DFT results

## P4/mmm TiAl(101) on Pmmn Cu3Al(001)
r2SCAN+rVV10 results
ideal work of separation: 3.33 J m-2
shortest nearest-neighbor distance across the interface: 2.46 Å
contact potential difference (CPD): -0.488 eV

## cubic HfW2(111) on top of rhombohedral MgPSe3(0001)
r2SCAN+rVV10 results
remark: this method failed a lab check: work of separation
ideal work of separation: 3.01 J m-2

## face-centered cubic Pt(111) on monoclinic HfZrO4(10-2) [ferroelectric hafnia (210)]
r2SCAN+rVV10 with HSE06 band edges results
remark: this method failed a lab check: a barrier's change between two metals on one substrate
n-type Schottky barrier height: 3.14 eV
p-type Schottky barrier height: 2.58 eV

## Imma Ca3GeO(121) on F-43m GaAs(110)
r2SCAN+rVV10 results
ideal work of separation: 1.12 J m-2
shortest nearest-neighbor distance across the interface: 2.51 Å
interface dipole (ID): -1.98 eV

## P42/mnm RuO2(100) on Fm-3m CdO(100)
r2SCAN+rVV10 results
remark: this method failed a lab check: work of separation
ideal work of separation: 0.760 J m-2

## Fm-3m Pt(111) on P-6m2 ZrTe(10-11)
r2SCAN+rVV10 results
shortest nearest-neighbor distance across the interface: 2.55 Å
contact potential difference (CPD): 2.65 eV

## monoclinic NbSb2(001) on cubic YNiBi(110)
r2SCAN+rVV10 with HSE06 band edges results
remark: this method failed a lab check: a barrier's change between two metals on one substrate
n-type Schottky barrier height: 0.255 eV
p-type Schottky barrier height: -0.0359 eV

## junction between InxGa1−xAs (x = 0.3125) and AlAs, strained to In0.3125Ga0.6875As (001)
HSE06 + SOC results
conduction band offset ΔEc (positive if lower in In0.3125Ga0.6875As): 0.510 eV
valence band offset ΔEv (positive if lower in AlAs): 0.494 eV
computed Eg(In0.3125Ga0.6875As): 0.793 eV
computed Eg(AlAs): 1.80 eV